Calculated properties

Formula  Symmetry  Theory  Remark  Mixing enthalpy with respect to Cmc21 Ga₂Te₅ and Cmc21 In₂Te₅ [meV/atom]
ordered In₁.₅Ga₀.₅Te₅  Cm  TPSSh  doubtful: it includes the strain energy of another functional's geometry  1.241
ordered In₀.₅Ga₁.₅Te₅  Cm  LDA  doubtful: it includes the strain energy of another functional's geometry  3.485